Simulation summary

r2SCAN+rVV10 run on Tl5NpS4 [C2/m] finished: magnetic moment = 0.39 μB per atom
r2SCAN+rVV10 run on monoclinic manganese titanium sulfide MnTiS₄ [C2/m] finished: magnetic moment = 0.00 μB per atom
r2SCAN+U+rVV10 run on triclinic Fe₃IBr₇ [P1] finished: magnetic moment = 0.00 μB per atom
DFT (r2SCAN) run on tetragonal intermetallic Pt₂NiSn [I4/mmm] finished: magnetic moment = 0.00 μB per atom
DFT (r2SCAN) run on tetragonal calcium cobalt zinc phosphide CaCoZnP [P4/nmm] finished: magnetic moment = 0.12 μB per atom
DFT (r2SCAN) run on tetragonal calcium chromium carbide CaCr₄C₄ [I4/m] finished: magnetic moment = 0.33 μB per atom
DFT (r2SCAN) run on monoclinic rubidium cadmium neptunium oxide Rb₂CdNp₃O₁₂ [C2/c] finished: magnetic moment = 0.06 μB per atom
DFT (r2SCAN) run on trigonal lithium protactinium neptunium oxide LiPaNpO₆ [P-31c] finished: magnetic moment = 0.00 μB per atom
DFT (r2SCAN) run on EuCu5Al7 [Imm2] finished: magnetic moment = 0.00 μB per atom
DFT (r2SCAN) run on rhombohedral intermetallic CrAu₄Zn₃ [R-3m] finished: magnetic moment = 0.00 μB per atom
DFT (r2SCAN) run on hexagonal yttrium zirconium copper telluride Y₃Zr₃CuTe₂ [P-62m] finished: magnetic moment = 0.08 μB per atom
r2SCAN+U run on AgCrPuO6 [P-31c] finished: magnetic moment = 0.33 μB per atom
DFT (r2SCAN) run on tetragonal intermetallic Sc₄RuPd [P4/mmm] finished: magnetic moment = 0.00 μB per atom
DFT (r2SCAN) run on tetragonal intermetallic Sc₅CoRu₄ [P4/mmm] finished: magnetic moment = 0.04 μB per atom
DFT (r2SCAN) run on monoclinic intermetallic Mn₅Pd₆In [P2/m] finished: magnetic moment = 0.00 μB per atom
DFT (r2SCAN) run on V2AlN [P63/mmc] finished: magnetic moment = 0.00 μB per atom